Simulation summary

crystal & space group & functional & refractive index for light polarized along the a axis & n$_b$ & index of refraction for c-polarized light \\
\hline
Al2 Cs2 O10 Si3 & Fdd2 & DFT-r2SCAN & 1.542 & 1.543 & 1.560 \\